Simulation summary

- Rb3BAs2 [C2/c, monoclinic]: PBEsol0 lowest optical phonon at the zone centre (negative if imaginary) 43.92 cm⁻¹
- InGa2AlSb4 [R3m]: PBEsol energy of formation -0.1 eV/atom